DFT results

1. Rb<sub>3</sub>Ca<sub>2</sub>Br<sub>2</sub>Cl<sub>5</sub> (I4/mmm): HSE theoretical minimum direct band gap 5.92 eV, theoretical band gap with SOC 5.76 eV, theoretical SOC-corrected minimum direct gap 5.76 eV
2. KFePdO<sub>4</sub> (P2/m): HSE theoretical minimum direct band gap 2.69 eV